Computed values

compound  space group  theory  remark  result  measured
O1 S1 Sr1 Zn1  Pbca, orthorhombic  DFT (r2SCAN)  -  density-of-states mass of conduction electrons 0.30 m_0; N_c at 300 K 4.1e+18 cm⁻³; energy difference between the first and second conduction bands 0.82 eV; effective mass of a hole (m*_h) 0.95 m_0; density of states effective mass of holes 1.2 m_0; effective density of states at the valence band edge at 300 K 3.5e+19 cm⁻³  -
Ag1 Ba1 Mg2  Cmcm, orthorhombic  DFT (r2SCAN)  -  V/N 29.5 Å³/atom  -
F1 O2 V1  Pnma, orthorhombic  r2SCAN+rVV10  -  band-gap shift per unit pressure -113 meV/GPa; computed bandgap volume deformation potential α_V 3.13 eV; computed direct-gap volume deformation potential a_V 2.07 eV; bulk modulus B 27.7 GPa  -
F4 Mg1 Ni1  Cmmm, orthorhombic  hybrid DFT (HSE06)  -  computed energy gap 6.36 eV  -
Ag1 Ba4  Fdd2, orthorhombic  DFT (r2SCAN)  -  5p-projected electron count per Ba site in the occupied bands 6.0; centroid of the occupied Ba 5p PDOS (E_F = 0) -14.68 eV; 4d-projected electron count per Ag site in the occupied bands 9.9; centroid of the occupied Ag 4d PDOS (E_F = 0) -5.13 eV  -
MgAg6Ga2  C2/m  DFT (r2SCAN)  -  volume-normalized absorption cross section of a small nanosphere in water (400–700 nm) 18 μm²/μm³; volume-normalized absorption cross section of a small nanosphere in water (700–1350 nm) 2.6 μm²/μm³  -
Au2 Mg3 Sr1  P6/mmm, hexagonal  DFT (r2SCAN)  -  V/N 23.2 Å³/atom  -
Ba3 Pd3 Sn1  Cmcm, orthorhombic  DFT (r2SCAN)  -  G 14.1 GPa; modulus of elasticity 38.1 GPa; Poisson's ratio (μ) 0.35; volumetric mass density 6.92 g/cm^3; bulk modulus B 42.2 GPa; universal elastic anisotropy index 0.18  -
O3 Pb2  Cmcm, orthorhombic  r2SCAN+rVV10  -  ΔH_f -1.14 eV/atom  O3 Pb2 (P21/c): formation enthalpy = -491.7 kJ/mol, or -1.019 eV/atom (298 K)
O3 Sr1  Aea2, orthorhombic  DFT (r2SCAN)  -  CBM effective mass 1.30 m_0  -
Sn1 Ta6 Ti1  Amm2, orthorhombic  DFT (r2SCAN)  -  DOS at E_F with SOC 1.03 per eV per atom  -
Mn2Rh3Zn  Cmmm  DFT (r2SCAN)  -  electric field gradient V_zz at Zn -0.19 ×10²¹ V/m²; EFG asymmetry parameter η at the Zn site 0.43; magnitude of the Zn quadrupole coupling constant 0.575 MHz; highest-frequency Zn NQR line 0.167 MHz  -
F6 Ir1 Sr1  R3̄, rhombohedral  DFT (r2SCAN)  -  V/N 16.0 Å³/atom  -
Cu1 Ni1 S2  Pmn2₁, orthorhombic  DFT (r2SCAN)  -  plasma energy 2.47 eV; root-mean-square Fermi velocity 3.06 ×10⁵ m/s; electrical resistivity times electron MFP 25.5 ×10⁻¹⁶ Ω m²; minimum plasma frequency 1.66 eV; ω_p,max 3.43 eV; product of resistivity and electron mean free path along the most favourable axis 13.4 ×10⁻¹⁶ Ω m²  -
YNiGa  Pnma  DFT (r2SCAN)  metallic, and in good metals electrons carry most of the heat  electronic thermal conductivity κ_e at 300 K estimated using the Wiedemann-Franz law 15 W/(m·K); ratio of bulk to shear moduli (K/G) 3.23; longitudinal wave speed c_L 4.54 km s⁻¹; transverse sound velocity 2.13 km s⁻¹; Debye sound velocity v_D 2.39 km s⁻¹; T_D 273 K; minimum lattice thermal conductivity κ_min 0.72 W/(m·K)  -
Cl7 Cs3 Ti1  P4/mbm, tetragonal  r2SCAN+rVV10  -  ΔH_f -2.22 eV/atom  -